Crystal; Space group; System; Functional; Result
Ba2GeSi; No. 38; -; MACE-MPA-0 (machine-learned potential); average volume per atom 33 A^3/atom
Ba2NbTiO6; No. 123; Cs at the Ba position, 1 in 6; DFT (PBEsol); density of electronic states g(E) within roughly 0.4 eV on either side of the Fermi level 0.174 states/eV per atom